When interstitial H near the Al₂O₃/Si(001) interface (0.0 Å into the amorphous Al2O3 from interface 2, the lower (001) face of Si against Al2O3, bonded to 1 Si at charge +1, bonded to 1 Si at charge -1) is calculated with TASK (remark: one site in one model; one charge is only metastable; the same calculation in HSE06 missed its lab check), the Fermi energy relative to the Si VBM at which charge states +1 and -1 are equally stable is -0.10 eV. When a Si vacancy with added H near the interface of Si3N4 on Si(001) (3.8 Å into the Si from interface 1) is calculated with DFT-HSE06 (remark: one site in one model; the passivant doesn't stay bonded at the defect; includes a wider rearrangement of the stack; this method missed its lab check), the Fermi energy relative to the Si VBM at which charge states +1 and 0 are equally stable is 0.77 eV. We ran DFT-r2SCAN on a Si vacancy near the interface in a Hf₀.₅Zr₀.₅O₂/SiO₂/Si(001) stack (1.7 Å into the silicon beneath its SiO₂-covered top (001) surface (interface 1), position bonded to 4 Si) (remark: one site in one model; one charge is only metastable; a nearby site is lower; a lower state of another sort isn't counted; the defect moves or rebonds away from this site; includes a wider rearrangement of the stack; the same calculation in HSE06 missed its lab check) and found that its Fermi energy relative to the Si VBM at which charge states +1 and 0 are equally stable is -0.41 eV. We ran HISS on a Si dangling bond (backed by three Si, a centre of the Pb family) with Al in place of the Si near the interface of SiO2 on Si(001) (model 3) (0.9 Å into the Si from interface 1) (remark: one site in one model; one charge is only metastable; the same calculation in HSE06 missed its lab check) and found that its Fermi energy relative to the Si VBM at which charge states 0 and -1 are equally stable is 1.76 eV.